## diamond cubic Si (space group Fd-3m), interstitial B, charge 0, spin 1/2, about Cs symmetry, nucleus: Si with 4 Si at 2.32 to 2.38 Å, 4.58 Å from the atom with the most spin
DFT-HSE06 results
remark: this charge is never the stable one; rough, as it's sensitive to the k-mesh; the isotropic part lacks core polarization
isotropic part of the ²⁹Si hyperfine tensor: -3.43 MHz
axial spin-dipolar term b of the ²⁹Si A-tensor (A∥ = a_iso + 2b): -2.83 MHz

## monoclinic HfO2(-111) hydroxylated to 2.3 bridged and 2.3 terminal OH groups/nm², C atom (in C6H17HfN2; bonded to 3 H and N; one of 2 alike) of the adsorbed product of the step O-Hf(NEtMe)3* → O-HfH(NEtMe)2* + MeN=CHMe (earlier: Hf(NEtMe)4 binds at O-H and loses NEtMe as HNEtMe), surface concentration Γ = 0.76 nm⁻²
r2SCAN ΔSCF on r2SCAN+rVV10 geometries results
remark: its lab check passed, but had no case like this; the product may have lower forms
binding energy E_b of the carbon 1s level with respect to the vacuum level of the surface without adsorbates (calibrated to one measured line): 290.54 eV

## S substituting for Ti at the metastable form of the coincidence interface of C54 TiSi2(001) with N-terminated wurtzite AlN(000-1), one solute atom per 0.79 nm², matched at 4:9 surface cells, rotated by 0.1°, AlN strained by 2.5% and 1.9%, with a the shortest axis and c the longest
DFT-r2SCAN results
remark: not checked against measurements; an idealized interface, with no sites tried inside the AlN; the clean interface may be only metastable; the fracture surfaces are metastable; the conductor would break within itself first
E_seg^FS, substitutional solute from bulk TiSi2 to the TiSi2 fracture surface (negative = bound): -4.86 eV

## bare (100) face of TiN, reaction [CH3O]* + Ru(EtCp)2 → EtCp* + [CH3O]Ru(EtCp) (Ru(EtCp)2 = bis(ethylcyclopentadienyl)ruthenium) at a full inhibitor layer of trimethoxy(propyl)silane (bound by Si(nPr)(OMe)3 → SiC5H13O2* + CH3O*; 1.7 per nm²), less one molecule per cell,, in-plane cell area 1.78 nm²
r2SCAN+rVV10 results
remark: not checked against measurements; an unconfirmed saddle; its electronic state is in doubt
saddle-point energy relative to the isolated reactants: 1.43 eV
activation energy E_a referenced to the adsorbed state: 2.51 eV

## a-Si3N4 surface bearing 4.3 NH2 groups and 4.3 NH groups per nm², reaction [C5H7O2]* + HfCp(NMe2)3 → NMe2* + [C5H7O2]Hf(C5H5)(NMe2)2 (HfCp(NMe2)3 = (cyclopentadienyl)tris(dimethylamido)hafnium) at a full inhibitor layer of acetylacetone (enol) (bound by Hacac + NH2* → C5H7O2* + NH3; 3.4 per nm²), in-plane cell area 1.16 nm²
HSE06-D3(BJ)//r2SCAN+rVV10 results
remark: not checked against measurements; a structure isn't fully relaxed; from a constrained structure, not a true saddle; its edge-sharing tetrahedra may be unusually reactive; one patch of a glass that a learned potential made; other bonds change too; the slab has a lower form
saddle-point energy relative to the isolated reactants: 4.83 eV
activation energy E_a referenced to the adsorbed state: 5.44 eV

## coherently strained Zr on Ta(100), 3 monolayers
r2SCAN+rVV10 results
E_vac − E_F: 4.01 eV
nearest-neighbour distance between first-layer atoms and substrate Ta atoms: 3.00 Å
magnitude of the topmost atomic layer's Hirshfeld magnetic moment per atom (spin only): 0.57 μ_B
d-band center of the topmost atomic layer (E_F = 0): 1.41 eV

## amorphous Al2O3 film on amorphous In3GaZn2O8, O atom (bonded to 1 N at 1.54 Å and 2 Al at 1.79 to 1.80 Å; bonded to the added N; 4.3 Å into the amorphous Al2O3 from the interface) at an O vacancy with added N (charge +1; 5.2 Å into the amorphous Al2O3 from the interface) in a stack
PBEsol ΔSCF on HSE06 geometries results
remark: atoms' shifts narrowly missed their lab check; one small model of the interface; includes a wider rearrangement of the stack; a final state kept from drawing electrons into an empty level; includes this model's interface dipole
O 1s CLS vs. mean BE inside defect-free a-In3GaZn2O8: 2.24 eV
ΔE_init(O 1s) relative to the mean binding energy inside defect-free a-In3GaZn2O8: 1.17 eV
final-state contribution to the O 1s core-level shift relative to the mean line inside defect-free amorphous In3GaZn2O8: 1.07 eV

## conversion of the SiClOC(CH3)(CHC(CH3)(O)) adsorbate to acetylacetonate and SiCl adspecies at the Si-terminated (111) face of CoSi2, acac: acetylacetonate
optB88-vdW//rev-vdW-DF2 results
remark: the same calculation in rev-vdW-DF2 missed its lab check
E_a from the adsorbed reactant: 1.01 eV

## substitutional fluorine impurity (F_O) in amorphous InGaZnO4 prepared by melt quenching at 3 K/ps, at an O position whose bonds measured 1.84 and 1.86 Å to Ga and 2.20 Å to In before the defect was introduced
HSE06 (relaxed in HSE06) results
remark: a learned potential made the glass; not checked against measurements; one site in one model
(+/-) charge transition level below the CBM: -0.57 eV

## gas-phase dissociative ionization e⁻ + Mo(CO)3(CNMe) → Mo(CO)3 + CNMe⁺ + 2 e⁻, CNMe: methyl isocyanide
ωB97M-V//ωB97X-D3(BJ) results
remark: not checked against measurements
reaction threshold energy from thermochemistry at 0 K: 13.09 eV

## CH2OH adsorbed on the Ru(0001) surface at an ethylbenzene precoverage of 1.3 nm⁻², 1.59 nm² cell, PhEt: ethylbenzene
rev-vdW-DF2 results
remark: this method missed its lab check on clean surfaces
ΔE_f (vs. CH4(g), H2O(g), H2(g)): 0.85 eV

## V_O+NH near the interface of amorphous Al2O3 on amorphous InGaZnO4, in the amorphous Al2O3, 5.1 Å away from interface 1
TASK results
remark: one site in one model; shallow levels aren't counted
stable defect charge from VBM to CBM of amorphous InGaZnO4: 0.00 e

## substitutional B (Ru site, 2.2 Å deep) in Ru/Si-terminated RuSi(110) (CsCl prototype), off-site relaxation of B
r2SCAN+rVV10 on rescaled rev-vdW-DF2 geometries results
remark: the same calculation in rev-vdW-DF2 missed its lab check on pure metals
reaction energy of B-for-Ru substitution by BH3 gas, with 3/2 H2(g) and solid Ru as by-products: 2.05 eV
E_seg (vs. equivalent site 4.2 Å deep, negative when this site is preferred): -1.21 eV

## the reaction Ru(CO)5(g) + 6 AlH3(N(CH3)3)(g) → RuAl6(s) + 6 N(CH3)3(g) + 5 CO(g) + 9 H2(g)
ωB97M-V with measured sublimation enthalpies and rev-vdW-DF2's formation energy of the solid results
remark: this method missed its lab check
enthalpy of reaction at 298 K: 0.28 eV

## Mg and Hf co-doped wurtzite AlN (4.17% and 4.17% of cation sites, respectively), zero stress, single Al44Mg2Hf2N48 SQS, monodomain state
DFT-HSE06 results
remark: not checked against measurements
piezoelectric coefficient e33: 1.73 C m⁻²
piezoelectric coefficient e31: -0.63 C m⁻²
piezoelectric coefficient e15: -0.32 C m⁻²
effective e31 of a clamped film: -1.22 C m⁻²

## (101) surface of α-cristobalite SiO2 with 4.9 Q³ silanols/nm², gain peak (mostly the O-H stretch of weakly hydrogen-bonded OH bonded to Si) in the infrared difference spectrum (after less before, reacting groups only, field normal to the surface, 20 cm-1 line width) of the step Mo(CO)6 → Mo(CO)5* + CO, 1.6 nm² per periodic cell
r2SCAN+rVV10 results
remark: not checked against measurements; the product may have lower forms
ΔI_IR gained per cell (equal-height single line): 36 km/mol